rev-vdW-DF2 on r2SCAN+rVV10 geometries predicts that the reaction Zr-O + H2S → Zr-SH + H-O of one molecule with one Zr-O bond in glassy ZrO2 (one representative bond, d(Zr–O) = 2.04 Å, forming ∠Zr–O–Zr = 106° and 142°, attacked Zr bound to 6 O, leaving O to 3 Zr) (remark: barely checked against measurements; a learned potential made the glass; other bonds change too; probably about 0.2 eV too low, to judge by coupled cluster on molecules; the search is unsure in glasses with a metal; the attacked bond doesn't fully break) has a transition-state energy (relative to the free gas and the empty glass) of 2.83 eV and an activation barrier (from the molecule's lowest state beside the bond) of 0.68 eV. r2SCAN+rVV10 gives the reaction Si-C + HCl → Si-Cl + H-C of one molecule with one Si-C bond in a-SiCN:H with 21 at.% H (modeled as Si46N32C26H28) (lowest value found among bonds of this type) (remark: barely checked against measurements; the glass is a bond-switching model; this glass's gap and easiest reactions may be those of defects; probably about 0.2 eV too low, to judge by coupled cluster on molecules; the molecule may have easier ways to react) a transition-state energy (relative to the free gas and the empty glass) of 0.44 eV. RPBE//r2SCAN+rVV10 gives the reaction AsH3(g) → AsH2* + H* (dissociative adsorption; AsH2 goes to the Ge atom and H to the P atom) at the two atoms of one dimer (bare Ge and bare P) on clean Ge(001)-(2×1) (surface supercell of 2.56 nm²) (remark: r2SCAN+rVV10 missed its lab check on barriers) a transition-state energy (relative to the separated reactants) of 0.51 eV and a reverse barrier of 1.47 eV. r2SCAN+rVV10 gives the reaction Si-O + H2S → Si-SH + H-O of one molecule with one Si-O bond in amorphous Si42C10O64 cell representing H-free SiOC with 9 at.% C (one 1.67 Å bond screened for low saddle-point and product energies, nearest neighbours 4 O for the attacked Si and 2 Si for the leaving O, whose bond angle is 133°) (remark: barely checked against measurements; the glass is a bond-switching model; probably about 0.2 eV too low, to judge by coupled cluster on molecules) a transition-state energy (relative to the free gas and the empty glass) of 0.54 eV and an activation barrier (from the molecule's lowest state beside the bond) of 1.01 eV. rev-vdW-DF2 on r2SCAN+rVV10 geometries predicts that the reaction Ti-O + NH3 → Ti-NH2 + H-O of one molecule with one Ti-O bond in glassy SrTiO3 (average of 3 typical bonds) (remark: barely checked against measurements; a learned potential made the glass; probably about 0.2 eV too low, to judge by coupled cluster on molecules; the search is unsure in glasses with a metal; at some sites the attacked bond doesn't fully break) has a transition-state energy (relative to the free gas and the empty glass) of 2.04 eV. PBE0-D3(BJ) on r2SCAN+rVV10 geometries predicts that the reaction Si-O + H2 → Si-H + H-O of one molecule with one Si-O bond in amorphous Si4O5N2 (mean over 3 typical bonds) (remark: barely checked against measurements; a learned potential made the glass; probably about 0.2 eV too low, to judge by coupled cluster on molecules; at some sites the attacked bond doesn't fully break) has a transition-state energy (relative to the free gas and the empty glass) of 2.57 eV and an activation barrier (from the molecule's lowest state beside the bond) of 2.62 eV. PBE0-D3(BJ) on r2SCAN+rVV10 geometries predicts that the reaction Si-F + H2S → Si-SH + HF of one molecule with one Si-F bond in fluorosilicate glass (SiOF) with 7% F (modelled as Si36F8O68) (at one 1.58 Å bond picked as typical, with the attacked Si bonded to F at 1.58, O at 1.61, O at 1.61 and O at 1.61 Å, and the leaving F to 1 Si) (remark: barely checked against measurements; the glass is a bond-switching model; probably about 0.2 eV too low, to judge by coupled cluster on molecules) has a transition-state energy (relative to the free gas and the empty glass) of 1.81 eV and an activation barrier (from the molecule's lowest state beside the bond) of 1.04 eV. r2SCAN on r2SCAN+rVV10 geometries gives the reaction Si-N + HBr → Si-Br + H-N of one molecule with one Si-N bond in amorphous Si52N56H16 (a model of Si-rich SiN:H at 13 at.% H concentration) (at one 1.74 Å bond picked for a low transition state and for a low product, with the attacked Si bonded to 2 N and 2 Si, and the leaving N to 1 H and 2 Si at angles of 113° and 138° to the bond) (remark: barely checked against measurements; the glass is a bond-switching model; probably about 0.2 eV too low, to judge by coupled cluster on molecules; the attacked bond doesn't fully break) a transition-state energy (relative to the free gas and the empty glass) of 0.29 eV and an activation barrier (from the molecule's lowest state beside the bond) of 0.26 eV. r2SCAN+rVV10 predicts that the reaction B-O + HBr → B-Br + H-O of one molecule with one B-O bond in borophosphosilicate glass with three B and two P to 14 Si (modelled as Si28B6P4O75) (at one 1.38 Å bond picked as typical, with the attacked B bonded to 3 O, and the leaving O to 1 B and 1 P at an angle of 142° to the bond) (remark: barely checked against measurements; the glass is a bond-switching model; probably about 0.2 eV too low, to judge by coupled cluster on molecules; a higher saddle may lie on the way) has a transition-state energy (relative to the free gas and the empty glass) of 1.51 eV and an activation barrier (from the molecule's lowest state beside the bond) of 1.55 eV. rev-vdW-DF2//r2SCAN+rVV10 gives the reaction O-Co(EtCp)* + H2O → O-Co(OH)* + EtCpH (co-reactant's ligand exchange; following O-H* + Co(EtCp)2 → O-Co(EtCp)* + EtCpH; the grafted Co is bonded to one O and one OH of the surface) on α-cristobalite SiO2(101) with single silanols (one OH per surface Si) at 4.9 per nm² (surface supercell of 1.63 nm²) (remark: r2SCAN+rVV10 missed its lab check on barriers; a spin crossing wasn't calculated) a transition-state energy (relative to the separated reactants) of 0.32 eV and a reverse barrier (from the adsorbed products) of 0.66 eV. PBE0-D3(BJ) on r2SCAN+rVV10 geometries predicts that the reaction Ge-S + HCl → Ge-Cl + H-S of one molecule with one Ge-S bond in glassy GeS2 (for one representative 2.21 Å Ge–S bond, attacked Ge coordinated by 4 S, leaving S by 2 Ge, Ge–S–Ge angle 98°) (remark: barely checked against measurements; a learned potential made the glass; probably about 0.2 eV too low, to judge by coupled cluster on molecules; leaves out any barrier to the bond's final parting) has a transition-state energy (relative to the free gas and the empty glass) of 1.17 eV and an activation barrier (from the molecule's lowest state beside the bond) of 1.01 eV. PBE0-D3(BJ) on r2SCAN+rVV10 geometries gives the reaction La-O + H2 → La-H + H-O of one molecule with one La-O bond in glassy La2Si2O7 (lowest value found among bonds of this type) (remark: barely checked against measurements; a learned potential made the glass; probably about 0.2 eV too low, to judge by coupled cluster on molecules; the search is unsure in glasses with a metal; the attacked bond doesn't fully break) a transition-state energy (relative to the free gas and the empty glass) of 0.33 eV. r2SCAN on r2SCAN+rVV10 geometries gives the reaction Ge-Se + H2S → Ge-SH + H-Se of one molecule with one Ge-Se bond in glassy GeSe2 (average of 3 typical bonds) (remark: barely checked against measurements; a learned potential made the glass; probably about 0.2 eV too low, to judge by coupled cluster on molecules; at some sites it includes a lasting rearrangement of the glass) a transition-state energy (relative to the free gas and the empty glass) of 1.53 eV. rev-vdW-DF2 on r2SCAN+rVV10 geometries predicts that the reaction Hf-O + H2 → Hf-H + H-O of one molecule with one Hf-O bond in glassy Hf2Si2O5N2 (at one representative 2.33 Å Hf–O bond, attacked Hf coordinated by 5 O and 2 N, leaving O by 1 Si and 2 Hf at 87° and 108° to that bond) (remark: barely checked against measurements; a learned potential made the glass; probably about 0.2 eV too low, to judge by coupled cluster on molecules; the search is unsure in glasses with a metal; the attacked bond doesn't fully break) has a transition-state energy (relative to the free gas and the empty glass) of 1.76 eV. HSE06-D3(BJ)//r2SCAN+rVV10 gives the etch step (*N)(*O)2Si(NH2) + HF(g) + NH3(g) → (*O)2SiF(NH2) + *NH + NH3(g) (HF breaking the Si-N back bond, with NH3 as the proton's relay) on amorphous Si2N2O with NH2, OH and NH surface densities of 1.7, 3.4 and 3.4 nm⁻², respectively (attack on the 1.72 Å bond of the Si with pre-reaction bonds to O (1.63, 1.64 Å) and N (1.71, 1.72 Å), in a cell of 1.18 nm²) (remark: r2SCAN+rVV10 missed its lab check on barriers; a higher saddle may lie on the way; its edge-sharing tetrahedra may be unusually reactive; one patch of a glass that a learned potential made; one site of one small amorphous model; the surface is metastable, as it has a lower form) a transition-state energy (relative to the separated reactants) of -0.20 eV and a reverse barrier (from an intermediate) of 1.00 eV. r2SCAN on r2SCAN+rVV10 geometries gives the reaction Ge-Ge + NH3 → Ge-NH2 + H-Ge of one molecule with one Ge-Ge bond in glassy GeSe (average of 3 typical bonds) (remark: barely checked against measurements; a learned potential made the glass; probably about 0.2 eV too low, to judge by coupled cluster on molecules; many such bonds gave no path; at some sites the attacked bond doesn't fully break; at some sites it includes a lasting rearrangement of the glass) a transition-state energy (relative to the free gas and the empty glass) of 2.48 eV. PBE0-D3(BJ) on r2SCAN+rVV10 geometries predicts that the reaction Si-O + HCl → Si-Cl + H-O of one molecule with one Si-O bond in amorphous SiO_x (x = 1.5) in a supercell of composition Si44O66 (lowest value found among bonds of this type) (remark: barely checked against measurements; the glass is a bond-switching model; probably about 0.2 eV too low, to judge by coupled cluster on molecules) has a transition-state energy (relative to the free gas and the empty glass) of 0.23 eV. r2SCAN on r2SCAN+rVV10 geometries predicts that the reaction Si-N + CH3OH → Si-OCH3 + H-N of one molecule with one Si-N bond in amorphous SiOCN with 11 at.% H (Si40O40N18C10H14 model) (lowest value found among bonds of this type) (remark: barely checked against measurements; the glass is a bond-switching model; probably about 0.2 eV too low, to judge by coupled cluster on molecules; the attacked bond doesn't fully break) has a transition-state energy (relative to the free gas and the empty glass) of 0.41 eV. r2SCAN+rVV10 predicts that the reaction N-SiHCl2* + NH2 → N-SiHCl(NH2)* + Cl (ligand's substitution by a radical; following N-H* + SiHCl3 → N-SiHCl2* + HCl; the grafted Si is bonded to one NH of the surface) on β-Si3N4(0001) with 6.0 NH2 and 6.0 NH per nm² (1.50 nm² cell) (remark: not checked against measurements; a barrierless path may exist; a higher saddle may lie on the way; a lower path may exist) has a transition-state energy (relative to the separated reactants) of 0.11 eV, a reverse barrier (from the adsorbed products) of 1.14 eV and an overall barrier (largest rise from any state to a later one, desorption included) of 1.26 eV. r2SCAN on r2SCAN+rVV10 geometries predicts that the reaction Si-O + HCl → Si-Cl + H-O of one molecule with one Si-O bond in glassy Al2SiO5 (one scissile bond (1.57 Å, chosen for a low TS), attacked Si center bound to 4 O, leaving-group O to 1 Si and 1 Al at 134° to the scissile bond) (remark: barely checked against measurements; a learned potential made the glass; probably about 0.2 eV too low, to judge by coupled cluster on molecules; the search is unsure in glasses with a metal; the attacked bond doesn't fully break; includes a lasting rearrangement of the glass) has a transition-state energy (relative to the free gas and the empty glass) of 1.19 eV. HSE06-D3(BJ)//r2SCAN+rVV10 with a CCSD(T) cluster correction gives the etch step (*Ge)(*Si)GeCl2 + Cl(g) → (*Ge)GeCl3 + *Si• (Cl• breaking the Ge-Si back bond, from the Ge side; once the site has reacted with 1 Cl2) on Si0.5Ge0.5(100)-(2×1), with one Cl on each dimer atom (at a site where one Ge atom starts bonded to Cl at 2.18, Cl at 2.27, Si at 2.44, Ge at 2.53 Å, 1.22 nm² cell) (remark: this method missed its lab check on barriers; includes the strain of a crowded layer; one random arrangement of the alloy; semilocal DFT tends to lower or remove radicals' barriers; the path was followed in a higher electronic state; the saddle may be that of another motion; without the halogen atom's spin-orbit coupling) a transition-state energy (relative to the separated reactants) of -0.01 eV. rev-vdW-DF2 on r2SCAN+rVV10 geometries predicts that the reaction Si-CH3 + H2S → Si-SH + CH4 of one molecule with one Si-CH3 bond in amorphous organosilicate dielectric (SiCOH) averaging 0.33 methyl groups per silicon atom (simulated as Si30C10O55H30) (scission of one 1.84 Å bond chosen for its low-lying transition state, with 3 O and 1 C around the attacked silicon and 3 H and 1 Si around the leaving carbon, whose other bonds lie 109°, 111° and 112° from it) (remark: barely checked against measurements; the glass is a bond-switching model; probably about 0.2 eV too low, to judge by coupled cluster on molecules) has a transition-state energy (relative to the free gas and the empty glass) of 1.90 eV and an activation barrier (from the molecule's lowest state beside the bond) of 2.37 eV. rev-vdW-DF2 on r2SCAN+rVV10 geometries predicts that the reaction As-Se + NH3 → As-NH2 + H-Se of one molecule with one As-Se bond in glassy As2Se3 (for one representative 2.5 Å As–Se bond, attacked As coordinated by 3 Se, leaving Se by 2 As, As–Se–As angle 88°) (remark: barely checked against measurements; a learned potential made the glass; probably about 0.2 eV too low, to judge by coupled cluster on molecules; the attacked bond doesn't fully break) has a transition-state energy (relative to the free gas and the empty glass) of 1.15 eV and an activation barrier (from the molecule's lowest state beside the bond) of 1.10 eV. r2SCAN on r2SCAN+rVV10 geometries predicts that the reaction Zn-O + H2S → Zn-SH + H-O of one molecule with one Zn-O bond in glassy InGaZnO4 (typical site, 1.92 Å Zn–O bond between the attacked Zn (bonded to 4 O) and the leaving O (bonded to 1 Ga, 1 Zn and 1 In, at 110° and 113° to the bond)) (remark: barely checked against measurements; a learned potential made the glass; other bonds change too; probably about 0.2 eV too low, to judge by coupled cluster on molecules; the search is unsure in glasses with a metal) has a transition-state energy (relative to the free gas and the empty glass) of 4.50 eV and an activation barrier (from the molecule's lowest state beside the bond) of 0.34 eV.